{"formula": "reaction Ru(cyclo[C(CH2CH2)CHCHCHCH])(EtCp)* → Ru(EtCp)* + cyclo[C(CH2CH2)CHCHCHCH]* on Al/Ru-terminated RuAl(110)", "xc": "rev-vdW-DF2", "stretched Ru-C bond length in the TS geometry (bond breaking) [angstrom]": 2.72, "transition-state imaginary-mode wavenumber with immobile slab atoms, sign dropped [cm⁻¹]": 160, "Bader charge on the adsorbate in the transition state (net) [e]": -1.29, "zero-point energy contribution to the forward activation barrier [eV]": -0.01}
{"formula": "the reaction Ru(dmpd)2* → Ru(dmpd)* + dmpd* on Ru(10-15) precovered with 5.9 CO per nm²", "case": "1.69 nm² cell, dmpd: 2,4-dimethylpentadienyl", "xc": "rev-vdW-DF2", "remark": "a lower path may have been missed; DFT didn't follow the whole path", "stretched Ru-C bond length in the TS geometry (bond breaking) [angstrom]": 2.69, "transition-state imaginary-mode wavenumber with immobile slab atoms, sign dropped [cm⁻¹]": 33, "Bader charge on the adsorbate in the transition state (net) [e]": -0.05, "zero-point energy contribution to the forward activation barrier [eV]": 0.03}